First-principles data

DD-r2SCAN run on 4H-SiC, vanadium-on-Si substitution next to a Be-on-Si substitution, lowest-energy configuration for each charge state (remark: not checked against measurements) finished: minimum principal component of the elastic dipole tensor for q = 0 (positive = expansive) = -0.3 eV, second-largest principal component of the elastic dipole tensor for charge state 0 (positive if the defect expands the lattice) = 2.9 eV, largest principal value of the elastic dipole tensor in charge state 0 (positive for lattice expansion) = 4.7 eV
HSE06 run on wurtzite GaN, Cd-on-Ga substitution next to a Cd-on-Ga substitution, lowest-energy configuration for each charge state (remark: not checked against measurements) finished: minimum principal component of the elastic dipole tensor for q = 0 (positive = expansive) = 18.6 eV, second-largest principal component of the elastic dipole tensor for charge state 0 (positive if the defect expands the lattice) = 19.0 eV, largest principal value of the elastic dipole tensor in charge state 0 (positive for lattice expansion) = 24.9 eV
DD-r2SCAN run on monoclinic ZrO2 [P2_1/c], Mo-on-Zr substitution, lowest-energy configuration for each charge state (remark: not checked against measurements) finished: min eig(Pij), elastic dipole tensor, q = +2, EF − E_VBM = 0 (positive for expansion) = -13.9 eV, intermediate principal value of the force dipole tensor (elastic dipole, positive for dilation of the crystal) in the +2 charge state, EF at the valence band top = -6.3 eV, highest principal component of the elastic dipole tensor, P_max (charge state +2, Fermi level at the valence band maximum, positive for expansion of the host) = -1.7 eV
HSE06 run on wurtzite AlN [P63mc], B on Al's site next to Sc on Al's site, in its lowest form at each charge (remark: not checked against measurements) finished: min eig(Pij), elastic dipole tensor, q = -1, EF − E_VBM = 0 (positive for expansion) = -12.2 eV, intermediate principal value of the force dipole tensor (elastic dipole, positive for dilation of the crystal) in the -1 charge state, EF at the valence band top = 2.1 eV, highest principal component of the elastic dipole tensor, P_max (charge state -1, Fermi level at the valence band maximum, positive for expansion of the host) = 6.5 eV
r²SCAN run on beta-Ga2O3 [C2/m], Ge-on-Ga substitution next to a C-on-O substitution, lowest-energy configuration for each charge state (remark: not checked against measurements) finished: min eig(Pij), elastic dipole tensor, q = -1, EF − E_VBM = 0 (positive for expansion) = 7.1 eV, intermediate principal value of the force dipole tensor (elastic dipole, positive for dilation of the crystal) in the -1 charge state, EF at the valence band top = 7.9 eV, highest principal component of the elastic dipole tensor, P_max (charge state -1, Fermi level at the valence band maximum, positive for expansion of the host) = 10.9 eV
r²SCAN run on sapphire (Al2O3), Hf-on-Al substitution next to a Ge-on-Al substitution, lowest-energy configuration for each charge state (remark: the supercell may bias an open shell's anisotropy; not checked against measurements) finished: min eig(Pij), elastic dipole tensor, q = -1, EF − E_VBM = 0 (positive for expansion) = 18.4 eV, intermediate principal value of the force dipole tensor (elastic dipole, positive for dilation of the crystal) in the -1 charge state, EF at the valence band top = 47.5 eV, highest principal component of the elastic dipole tensor, P_max (charge state -1, Fermi level at the valence band maximum, positive for expansion of the host) = 47.5 eV
DD-r2SCAN run on low quartz (SiO2), S-on-O substitution next to a Hf-on-Si substitution, lowest-energy configuration for each charge state (remark: not checked against measurements) finished: minimum principal component of the elastic dipole tensor for q = 0 (positive = expansive) = 2.7 eV, second-largest principal component of the elastic dipole tensor for charge state 0 (positive if the defect expands the lattice) = 8.9 eV, largest principal value of the elastic dipole tensor in charge state 0 (positive for lattice expansion) = 17.1 eV
r²SCAN run on baddeleyite-type HfO2, Zr-on-Hf substitution next to a F-on-O substitution, lowest-energy configuration for each charge state (remark: not checked against measurements) finished: min eig(Pij), elastic dipole tensor, q = -1, EF − E_VBM = 0 (positive for expansion) = 1.6 eV, intermediate principal value of the force dipole tensor (elastic dipole, positive for dilation of the crystal) in the -1 charge state, EF at the valence band top = 3.7 eV, highest principal component of the elastic dipole tensor, P_max (charge state -1, Fermi level at the valence band maximum, positive for expansion of the host) = 11.7 eV
DD-r2SCAN run on diamond cubic Si [Fd-3m], S on Si's site next to Te on Si's site, in its lowest form at each charge finished: minimum principal component of the elastic dipole tensor for q = 0 (positive = expansive) = 5.1 eV, second-largest principal component of the elastic dipole tensor for charge state 0 (positive if the defect expands the lattice) = 5.1 eV, largest principal value of the elastic dipole tensor in charge state 0 (positive for lattice expansion) = 9.0 eV
r²SCAN run on rutile SnO2 [P42/mnm], Al on Sn's site next to Al on Sn's site, in its lowest form at each charge (remark: the pair may not be bound; not checked against measurements) finished: min eig(Pij), elastic dipole tensor, q = -2, EF − E_VBM = 0 (positive for expansion) = -26.3 eV, intermediate principal value of the force dipole tensor (elastic dipole, positive for dilation of the crystal) in the -2 charge state, EF at the valence band top = -16.9 eV, highest principal component of the elastic dipole tensor, P_max (charge state -2, Fermi level at the valence band maximum, positive for expansion of the host) = -15.9 eV
r²SCAN run on sinoite (Si2N2O), C-on-N substitution next to a C-on-N substitution, lowest-energy configuration for each charge state (remark: not checked against measurements) finished: min eig(Pij), elastic dipole tensor, q = +2, EF − E_VBM = 0 (positive for expansion) = -9.3 eV, intermediate principal value of the force dipole tensor (elastic dipole, positive for dilation of the crystal) in the +2 charge state, EF at the valence band top = 1.9 eV, highest principal component of the elastic dipole tensor, P_max (charge state +2, Fermi level at the valence band maximum, positive for expansion of the host) = 18.4 eV